DFT results

B3LYP-D4/C-PCM with 12 explicit outer waters run on aqueous [VF7]²⁻ ion, pentagonal bipyramidal, singlet finished: mean V–F bond distance = 1.865 angstrom, number of H-bonds donated by the solute to the outer waters = 0.00, no. of H-bonds accepted from outer H₂O = 6
r2SCAN run on am-InGaZnO4, In atom (neighbours O at 2.05, 2.05, 2.06, 2.18 and 2.34 Å; nearest metal Ga at 3.10 Å; 2.48 Å from the defect) at an O vacancy holding one H (charge 0; as H on metal; the missing O was bonded to 2 In and 1 Ga; nearest metals Ga at 2.1 Å, Ga at 2.3 Å, In at 2.5 Å, In at 2.7 Å and In at 3.4 Å) (remark: a learned potential made the glass; it may ionize in a larger cell; this form is never the stable one in HSE06) finished: l = 0 component of the spin population in the atom's PAW augmentation sphere = 0.004 electrons, l = 1 projected spin population in the atom's PAW augmentation sphere = 0.002 electrons, d-orbital spin population in the atom's PAW sphere = 0.001 electrons